DFT results

Calculations on AgRhRuBr₆ in Fdd2 with hybrid DFT (HSE06) yield a calculated energy gap of 1.49 eV.